Computed values

When Ba₂Y₂AgAuTe₆ [Amm2] is calculated with rMS-RPBEl, the volume is 33 Å³ per atom. When Pb₃ZnSSe₃ [Amm2] is calculated with DFT (PBEsol), the volume is 27 Å³ per atom.